Simulation summary

Co(tmeda) adsorbed on Co/Si-terminated CoSi2(110), tmeda: tetramethylethylenediamine; rev-vdW-DF2; shortest bond from adsorbate Co to surface Si 2.39 Å; shortest bond from adsorbate Co to surface Co 2.66 Å; longest C-N bond length within the adsorbate 1.49 Å; C-C bond length within the adsorbate 1.53 Å; Co-N bond length within the adsorbate 2.28 Å
Co(CH3CH(CH2)NC(CH3)NCH(CH3)CH3)(iPr-amd) adsorbed on Co/Si-terminated CoSi(100), iPr-amd: N,N'-diisopropylacetamidinate; rev-vdW-DF2; shortest bond from adsorbate Co to surface Si 2.18 Å; shortest bond from adsorbate Co to surface Co 2.48 Å; shortest bond from adsorbate C to surface Si 1.92 Å; shortest bond from adsorbate N to surface Co 1.95 Å; shortest bond from adsorbate H to surface Co 1.78 Å; shortest bond from adsorbate N to surface Si 1.90 Å